Simulation summary

compound; space group; theory; result
C4H16Cl4CuN2O2; C2/c; r2SCAN+rVV10 shifted to the HSE06 gap; "refractive index nb at 589 nm 1.63; n (λ = 589 nm, E at 6° to c) 1.67; refractive index (589 nm, nearly ⊥ bc plane) 1.70"
Y6MnGe2S14; P3, No. 143; r2SCAN shifted to the HSE06 gap; "ordinary index no at 589 nm (E ⊥ c) 2.66; n (E ∥ c, λ = 589 nm) 2.70"
C12H11IN2O; P-1, No. 2; r2SCAN+rVV10 shifted to the HSE06 gap; "refractive index for 589 nm light polarised at an angle of 48° to the b-axis 1.71; refractive index n at 34° from [100] (λ = 589 nm) 1.88; n (λ = 589 nm, E at 23° to c) 2.01"
NaGdRe4O16·4H2O; P-4n2, No. 118; r2SCAN shifted to the HSE06 gap; "ordinary index no at 589 nm (E ⊥ c) 1.86; n (E ∥ c, λ = 589 nm) 1.84"
CaZnSi2N4; I-4; r2SCAN shifted to the HSE06 gap; "ordinary index no at 589 nm (E ⊥ c) 2.20; n (E ∥ c, λ = 589 nm) 2.16"
Fe2GeI8; C2/m, No. 12; r2SCAN+U+rVV10 shifted to the HSE06 gap; "n (λ = 589 nm, E at 10° to c) 2.83; refractive index nb at 589 nm 2.69; refractive index (589 nm, nearly ⊥ bc plane) 3.32"
LiBaSb; P63/mmc, No. 194; r2SCAN+rVV10 shifted to the HSE06 gap; "ordinary index no at 589 nm (E ⊥ c) 4.04; n (E ∥ c, λ = 589 nm) 3.73"
PaOSeI; R3m, No. 160; r2SCAN shifted to the HSE06 gap + SOC; "ordinary index no at 589 nm (E ⊥ c) 3.52; n (E ∥ c, λ = 589 nm) 3.22"
KGdBeF6; P21/m, No. 11; r2SCAN shifted to the HSE06 gap; "refractive index n at 55° from [100] (λ = 589 nm) 1.43; n (λ = 589 nm, E at 33° to c) 1.44; refractive index nb at 589 nm 1.45"
Na4Tb3YSe8; R-3m; r2SCAN+rVV10 shifted to the HSE06 gap; "ordinary index no at 589 nm (E ⊥ c) 2.59; n (E ∥ c, λ = 589 nm) 2.41"
Ba3PdBi2; Pnma; r2SCAN shifted to the HSE06 gap + SOC; "index of refraction for a-polarized light (589 nm) 3.46; refractive index nb at 589 nm 3.69; n (E ∥ c, λ = 589 nm) 3.53"
Na(NO3)2(O2); P-1, No. 2; r2SCAN+rVV10 shifted to the HSE06 gap; "refractive index for 589 nm light polarised at an angle of 42° to the b-axis 1.21; refractive index n at 43° from [100] (λ = 589 nm) 1.39; refractive index n at 52° from [100] (λ = 589 nm) 2.21"